Computed values

BaLaNiO6Ru (I-4, tetragonal), (100) face, 5.5 Å slab
functional: r2SCAN+rVV10
remark: doubtful: the run may have ended in a false, metastable or unconverged electronic or spin state
electron affinity χ: 4.13 eV

indium tantalate (InTaO4) (C2/m, monoclinic), (001) face, 19.9 Å slab
functional: N12
electron affinity χ: 5.57 eV